- orthorhombic MnV$_2$B$_4$ (#44): BEEF-vdW (remark: doubtful: it includes the strain energy of another functional's geometry) ΔH$_{mix}$ relative to Mn$_3$B$_4$ (Immm) and V$_3$B$_4$ (Immm) -11.02 meV atom⁻¹